Simulation summary

Task: estimate the DFT (r2SCAN) result for Y3CmS6 (space group P21/m, monoclinic).
Answer: electron mass parallel to the b-axis 0.44 m_e, m_e* at 9° from the ab-plane normal 1.1 m_e and electron effective mass m_e* at 9° from a 2.0 m_e

Q: What does DFT (r2SCAN) give for barium aluminum borate difluoride (BaAl(BO3)F2) (space group P-62c, hexagonal)?
A: The G is 43.0 GPa, the Young's modulus E is 109 GPa, the ν is 0.27, the density is 4.47 g/cc, the bulk modulus is 74.4 GPa and the A^U is 0.23.